Computed values

We ran r²SCAN+rVV10 on monoclinic Bi2YCs3S6 in No. 12 and found that its conduction-band effective mass is 0.59 m_0.
We ran r²SCAN+rVV10 on rhombohedral TeS2 in No. 166 and found that its B/G ratio is 1.85, its longitudinal speed of sound is 3.60 km/s, its S-wave velocity V_S is 2.02 km/s, its average elastic wave velocity v_m is 2.25 km/s, its Debye temperature (Θ_D) is 229 K and its glass limit of κ_lat is 0.50 W m⁻¹ K⁻¹.
When cubic ZrCa6Se8 in No. 225 is calculated with r²SCAN+rVV10, the average QTAIM atomic volume of Ca is 13.7 Å³, the average QTAIM atomic volume of Zr is 13.6 Å³ and the average QTAIM atomic volume of Se is 38.0 Å³.
When W7MoSe16 in P-6m2 is calculated with GW (G₀W₀@r²SCAN), the QP weight at the VBM is 0.76, the quasiparticle renormalization factor Z at the CBM is 0.76 and the calculated band-gap energy (incl. SOC) is 1.33 eV.